* monoclinic La₈Ni₄Br₇ (C2/m, monoclinic): DFT (r2SCAN) formation enthalpy -1.3 eV/atom
* orthorhombic ScTi₂V₃Ga₃C₃ (Cmc2₁, orthorhombic): DFT (r2SCAN) formation enthalpy -0.7 eV/atom
* monoclinic MoP₂O₆ (C2/c, monoclinic): r²SCAN+U formation enthalpy -2.2 eV/atom
* Ba3PtZrS6 (C2/c): DFT (r2SCAN) formation enthalpy -1.9 eV/atom